Calculated properties

## slab model of the monoclinic HfO$_{2}$ (-111) surface (P21/c, free-standing, 5 cation layers), with 2 H2O taken up on each face per 44 Å² cell
one-shot HSE06 on r²SCAN+rVV10 orbitals and geometries results
remark: the same calculation in r2SCAN+rVV10 missed its lab check
surface energy σ (mean of both faces, relative to the crystal and free H2O at 0 K): 0.23 J/m²
reaction energy per H$_{2}$O taken up by the bare film (negative if exothermic): -1.229 eV

## unsupported (001) nanosheet comprising 4 cationic layers of orthorhombic Pca21-ZrO$_{2}$, polar axis c, with 2 H2O taken up on each face and 1 × (H⁺ taken off on the positive face and H⁺ added on the negative face) per 27 Å² cell
r²SCAN on r²SCAN+rVV10 geometries results
remark: not checked against measurements
surface energy σ (mean of both faces, relative to the crystal and free H2O at 0 K): -0.23 J/m²
E$_{form}$ from bulk monoclinic P21/c and free molecular H$_{2}$O at 0 K: -46.1 meV per cation
ΔE$_{bulk}$ of the parent phase relative to the m-phase (P21/c): 50.0 meV per cation